Computed values

According to r2SCAN+rVV10, the etch step (*N)SiF3 + H(g) → *N• + SiHF3(g) (H• breaking the last Si-N back bond, from the Si side; once the site has reacted with 2 HF) on NH2/NH-terminated β-Si3N4(0001) (6.0 NH2/nm², 6.0 NH/nm²) (A_cell = 1.50 nm²) (remark: the saddle covers only a later part of the step) has a Δμ⊥ per cell (initial surface → TS, outward positive) of -0.13 e Å.